DFT results

SevenNet-l3i5 (machine-learned potential) gives ordered In0.4Al0.6P0.6As0.4 [Cm, monoclinic] a polycrystalline shear modulus in the Voigt-Reuss-Hill approximation of 33.47 GPa, a VRH-averaged elastic modulus E of 85.47 GPa, a Poisson's ratio (Hill) of 0.277 and an empirically predicted hardness HV of 5.054 GPa.
HSE06 hybrid DFT predicts that a (110) slab of Ir2TaTi [P4/mmm, tetragonal] (10.2 Å film) has a DOS within ~0.2 eV of EF of 0.509 states/eV per atom.
DFT-LDA predicts that a substitutional antimony impurity at the selenium site (site 2 of 2) in Se2S [P21, monoclinic] (1 in 24) (remark: doubtful: it includes the strain energy of another functional's geometry) has a substitution energy of 0.5 eV.
DFT-LDA gives a substitutional nickel impurity at the indium site in InN [F-43m, cubic] (3.7% Ni) (remark: doubtful: the moment doesn't fit the electron count, so bands are partly filled on this k-mesh) a net μ_spin per cell of 2.75 μB and a largest on-site spin moment of 1.531 μB.
AM05 gives a substitutional manganese impurity at the silicon site (site 2 of 4) in 8H-SiC (12.5% Mn) (remark: doubtful: the moment doesn't fit the electron count, so bands are partly filled on this k-mesh) a calculated energy gap between occupied and unoccupied states of 0.000 eV.
rev-vdW-DF2 predicts that RhWNb6 [I4/mmm, tetragonal] has a DOS within ~0.2 eV of EF of 0.756 states/eV per atom.
DFT-LDA gives Zn2GaNO2 [Cmc21] a hole effective mass mh* harmonically averaged over directions of 0.469 m_e.
vdW-DF-cx predicts that a (100) slab of Ga2CuPtCa [I-4m2, tetragonal] (6.2 Å film) (remark: doubtful: it includes the strain energy of another functional's geometry) has a surface energy γ of 1.3 J m⁻².
EAM (force field) predicts that FePdPt3 [Cm] has a polycrystalline shear modulus in the Voigt-Reuss-Hill approximation of 71.70 GPa, a VRH-averaged elastic modulus E of 197.9 GPa, a Γ-point frequency of the computational cell's topmost phonon branch of 207.7 cm^-1, a mixing enthalpy with respect to I4/m FePt4 and I4/m FePd4 of 13.27 meV atom⁻¹, a Poisson's ratio (Hill) of 0.380 and a speed of sound (longitudinal, polycrystalline) of 4.582 km/s.
DFT (PBEsol) gives a (10-10) film of TiPdIn (about 8 Å thick, with Mg for the outermost In) an average nearest-neighbor distance of 2.645 angstrom, a distance between the outermost atomic planes of 7.740 angstrom and a distance from a substituted site to the nearest host atom in the film of 2.635 angstrom.
HSE06 hybrid DFT gives SmCrO4 [I41/amd] a largest on-site spin moment of 4.911 μB.
SOGGA predicts that the (10-10) surface of Mg3Y3Rh2Zn [P-62m] (6.4 Å film) has a work function Φ of 3.2 eV.
r2SCAN meta-GGA predicts that a neutral vacancy on the indium sublattice in InZnTi4N2 [P-6m2, hexagonal] (32-atom cell) has an average outward displacement of the defect's nearest neighbors of -0.011 angstrom and a maximum change in position of a host atom of 0.056 angstrom.
HSE06 hybrid DFT predicts that the (100) surface of Fe4Co3Pd [I4/mmm] (9.6 Å film) has a work function Φ of 4.5 eV.
r2SCAN meta-GGA predicts that an isolated sheet of 1T-CoSe2 (1 layer) has a work function Φ of 5.7 eV.
HSE06 hybrid DFT gives a substitutional osmium impurity at the ruthenium site in Ru4YP2 [P42/mnm, tetragonal] (1 in 16) a DOS within ~0.4 eV of EF of 0.509 states/eV per atom.
HSE06 hybrid DFT predicts that a substitutional manganese impurity at the vanadium site in α-V2O5 (1 in 8) has a calculated energy gap between occupied and unoccupied states of 2.835 eV, a net μ_spin per cell of 2 μB and a largest on-site spin moment of 2.276 μB.
HSE06 hybrid DFT gives a (010)-oriented film of ZnBaP (about 12 Å thick (on the ordered crystal's own axes), with Hg for the outermost Zn) an IP of 3.6 eV.
PET-OMat-S (machine-learned potential) gives the (001) surface of SrAgCrTe3 [P21/m] (9.4 Å film) a surface energy γ of 0.3 J m⁻².
r2SCAN meta-GGA predicts that a substitutional tellurium impurity at the sulfur site (site 6 of 7) in CdAg4Ge2S7 [Cc, monoclinic] (1 in 14) has a calculated maximum gap around the Fermi energy of 1.105 eV and a calculated energy gap between occupied and unoccupied states of 1.105 eV.
DFT-LDA predicts that the neutral nitrogen self-interstitial in VTaN [P3m1, trigonal] (27-atom cell, from the pure elements) (remark: doubtful: it includes the strain energy of another functional's geometry) has a defect formation energy of -1.9 eV.
r2SCAN meta-GGA gives BaMgAu [P-62m] a ΔEf of -0.6 eV atom⁻¹.
HSE06 hybrid DFT gives a substitutional mercury impurity at the indium site (site 1 of 2) in Al5In2As7 [R3m, rhombohedral] (1 in 6) a calculated maximum gap around the Fermi energy of 1.290 eV and a calculated energy gap between occupied and unoccupied states of 0.000 eV.
r2SCAN+SOC predicts that Sr2HFCl2 [P-4m2, tetragonal] has a calculated maximum gap around the Fermi energy of 4.909 eV and a calculated energy gap between occupied and unoccupied states of 4.909 eV.
HSE06 hybrid DFT predicts that PdCoLaSb2 [P4/nmm, tetragonal] (remark: doubtful: it includes the strain energy of another functional's geometry) has a ΔEf of -0.8 eV atom⁻¹.
BEEF-vdW predicts that Ti3Se2S3Te [P1] has an average volume per atom of 23 Å3/atom.
PBEsol+DMFT predicts that a substitutional titanium impurity at the calcium site in Mg9Ca2Ba [R-3m, rhombohedral] (25% Ti) has a largest persistent d-electron local moment in the paramagnet of 1.670 μB and a largest instantaneous d-electron local moment of 2.155 μB.
HSE06 hybrid DFT predicts that Mg7In2Ga [P3m1] has a DOS within ~0.4 eV of EF of 0.320 states/eV per atom.
r2SCAN meta-GGA predicts that MnB3 [C2/m, monoclinic] has a total magnetic moment per atom of 0.4 μ_B/atom.
PET-OMAD-S (machine-learned potential) gives a (10-10) slab of Ti2ZrHf6 [P6/mmm, hexagonal] (12.6 Å film) a surface energy γ of 2.0 J m⁻².
SCAN+rVV10 gives Sn2GeZnO4 [Pm, monoclinic] an average volume per atom of 17 Å3/atom.
r2SCAN+rVV10 gives a sheet of P2WO8 an EA of 8.1 eV.